DFT results

initially bare diamond(100), with symmetric dimers (2×1), after adsorbing 1.0 HCl per nm², 1.01 nm² supercell by r2SCAN+rVV10 (remark: from a provisional projection; r2SCAN+rVV10's magnetism here may be an artefact) -> average ICOHP of the H-C bonds for added H coordinated to 1 C -8.33 eV, mean hydrogen–carbon bond order (ICOBI) for added hydrogen bound to 1 C 0.91